Calculated properties

According to r2SCAN+rVV10, Mo(CO)6 adsorbed on 2×1 reconstruction of Si(100) with one NH2 and one H coadsorbed on each dimer and NH2 at the same end of every dimer in a row (1.18 nm² cell) has a nearest-neighbour distance from the molecule's O to surface Si of 3.03 Å.